Simulation summary

DFT-PBE run on zinc-blende ZnS (F-43m), (110) surface, 5.8 Å film finished: mean nearest-neighbor separation = 2.299 Å, film thickness measured between the outermost atomic centers = 4.087 Å, shortest interatomic contact = 2.274 Å
DFT-PBEsol run on ordered Mg0.25Zn0.75O(010) surface (No. 38), d_slab = 7.8 Å finished: mean nearest-neighbor separation = 1.884 Å, film thickness measured between the outermost atomic centers = 6.872 Å, shortest interatomic contact = 1.838 Å
DFT-PBE run on WPdSi (Pnma), (001) surface, 14.9 Å film finished: mean nearest-neighbor separation = 2.461 Å, film thickness measured between the outermost atomic centers = 13.62 Å, shortest interatomic contact = 2.349 Å
PBE+D3(BJ) run on BiInSb2Te6 (No. 8), ultrathin sheet, 1L nanosheet finished: mean nearest-neighbor separation = 2.995 Å, distance between the outermost atomic planes = 7.397 Å, cell length a = 4.269 Å, lattice parameter b = 7.354 Å
rev-vdW-DF2 run on CuCrTe2 (No. 115), ultrathin sheet, 2-layer slab finished: mean nearest-neighbor separation = 2.632 Å, distance between the outermost atomic planes = 9.501 Å, mean layer spacing = 6.072 Å
DFT-PBEsol run on Cr, thin film exposing the (001) face, approx. thickness 10 Å, Fe instead of the outermost Cr (remark: doubtful) finished: mean nearest-neighbor separation = 2.392 Å, distance between the outermost atomic planes = 8.201 Å, minimum distance d_min from a substitution site to any atom in the rest of the slab = 2.359 Å
PBE+D3(BJ) run on PdTa2S4Se2 (Cm), sheet, 1 layer finished: mean nearest-neighbor separation = 2.435 Å, distance between the outermost atomic planes = 3.844 Å, cell length a = 3.280 Å, lattice parameter b = 18.33 Å
DFT-PBE run on ferroelectric orthorhombic HfO2(100) surface, d_slab = 5.3 Å finished: mean nearest-neighbor separation = 1.992 Å, film thickness measured between the outermost atomic centers = 4.535 Å, shortest interatomic contact = 1.974 Å
DFT-PBEsol run on TiHfCN(11-20) surface (No. 160), d_slab = 6.3 Å finished: mean nearest-neighbor separation = 2.029 Å, film thickness measured between the outermost atomic centers = 4.698 Å, shortest interatomic contact = 1.970 Å
DFT-PBE run on ZrGeTe4 (Cmc21), (110) surface, 7.7 Å film finished: mean nearest-neighbor separation = 2.737 Å, film thickness measured between the outermost atomic centers = 7.535 Å, shortest interatomic contact = 2.580 Å
DFT-PBE run on Cu2Sb, thin film exposing the (001) face, approx. thickness 12 Å, Sn instead of the outermost Sb finished: mean nearest-neighbor separation = 2.615 Å, distance between the outermost atomic planes = 10.14 Å, minimum distance d_min from a substitution site to any atom in the rest of the slab = 2.826 Å
DFT-PBEsol run on PtNiCuAl2(11-20) surface (No. 156), d_slab = 4.1 Å finished: mean nearest-neighbor separation = 2.406 Å, film thickness measured between the outermost atomic centers = 2.349 Å, shortest interatomic contact = 2.366 Å
DFT (LDA) run on RbF (Fm-3m), (001) surface, 8.2 Å film finished: mean nearest-neighbor separation = 2.709 Å, film thickness measured between the outermost atomic centers = 5.455 Å, shortest interatomic contact = 2.691 Å
DFT-PBE run on body-centered tetragonal In(110) surface, d_slab = 9.7 Å finished: mean nearest-neighbor separation = 3.346 Å, film thickness measured between the outermost atomic centers = 7.300 Å
DFT-PBE run on Sr2ZrSnO6(100) surface (No. 127), d_slab = 11.6 Å finished: mean nearest-neighbor separation = 2.134 Å, film thickness measured between the outermost atomic centers = 10.77 Å, shortest interatomic contact = 1.935 Å
DFT-PBEsol run on Pt2GeSi (Pmc21), (010) surface, 6.0 Å film finished: mean nearest-neighbor separation = 2.370 Å, film thickness measured between the outermost atomic centers = 4.453 Å, shortest interatomic contact = 2.315 Å